Li2RuBr6 (space group R-3); DFT-HSE06; magnetic moment 0.22 μB per atom
Mn2SnS4 (space group Cmmm), +0.75% shear strain between [010] and [100]; DFT-HSE06; magnetic moment 0.00 μB per atom
orthorhombic Li₃RhO₄ (space group #65); DFT-r2SCAN; magnetic moment 0.00 μB per atom
tetragonal FeRu₃Pt₄ (space group #139); DFT-HSE06 (remark: not the ground state); magnetic moment 1.06 μB per atom